| Formula | Symmetry | System | Method | Result |
|---|---|---|---|---|
| ordered FeSe0.5Te0.5 | P4mm, No. 99 | -3.6% biaxial strain in the (001) plane, other dimensions held | r2SCAN+rVV10 | density of states within about 0.2 eV of the Fermi level 0.524 states/eV per atom; mean Fermi velocity 3.753 10⁵ m/s; spin polarisation near the Fermi level 49.62 %; largest spin moment on one atom 2.424 μB |
| HgCd3S3Se | P3m1 | - | PET-OMat-S (machine-learned potential) | lowest optical phonon at the zone centre (negative if imaginary) 25.67 cm⁻¹ |